Simulation summary

## monoclinic MnPtSe4 (space group C2/m, monoclinic), chromium-on-manganese substitution, 1 in 6
rVV10 results
remark: not the ground state
net spin moment of the cell: 17.09 μB
largest spin moment on one atom: 2.994 μB

## trigonal InSnVBr6 (space group P312, trigonal), cadmium-on-indium substitution, 1 in 6
r2SCAN meta-GGA results
net spin moment of the cell: 13 μB
largest spin moment on one atom: 2.309 μB

## rhombohedral Li2NbOsO6 (space group R-3, rhombohedral), tantalum-on-osmium substitution, 1 in 4
HSE06 hybrid DFT results
remark: not the ground state
net spin moment of the cell: 9 μB
largest spin moment on one atom: 1.416 μB

## triclinic Ca2Mn2O2SSe (space group P1, triclinic), iron-on-manganese substitution (9-fold site), 1 in 8
r²SCAN+rVV10 results
net spin moment of the cell: 1 μB
largest spin moment on one atom: 3.993 μB